At the r2SCAN+D3(BJ) level, a 2D sheet of monoclinic Bi2Sb2S3Te3 (space group P2/m, no. 10) (1 layer) shows an ionization potential (IP) of 5.2 eV.